DFT results

[HSE06 on r2SCAN geometries] amorphous InGaZnO4, Ga atom (bonded to 5 O; 3.43 Å from the defect) at an O vacancy (charge 0; the missing O was bonded to 1 In, 1 Ga and 1 Zn; nearest metals In at 1.6 Å, Ga at 1.6 Å, Zn at 2.7 Å, Zn at 3.1 Å and Ga at 3.4 Å) (remark: such values missed their lab check; a learned potential made the glass; the sign means little, as η is near 1): ⁷¹Ga NMR quadrupolar coupling parameter C_Q = 11.0 MHz
[LAK on r2SCAN geometries] Ga2O3 with an amorphous structure, Ga atom (bonded to 5 O at 1.83 to 2.22 Å), defect-free quenched configuration #2 (remark: such values missed their lab check; a learned potential made the glass): ⁷¹Ga NMR quadrupolar coupling parameter C_Q = 15.7 MHz